Simulation summary

## extra H atom at an interstitial site near the amorphous ZrO2/amorphous Al2O3 interface, 0.6 Å from interface 1 in a-Al2O3, bonded to 1 O for q = +1 and to 1 Al + 1 Zr for q = -1
HSE06 results
remark: one site in one model; a metastable level; the H stays a proton, with its electrons on the stack's own atoms; this method missed its lab check; includes rebonding
vertical transition level relative to the a-ZrO2 valence band maximum, q = 0 → +1: 3.52 eV
relaxation energy after the vertical transition from charge 0 to +1: 1.12 eV
offset ΔQ of the potential energy minima in the configuration coordinate diagram, +1/0: 6.5 amu^½ Å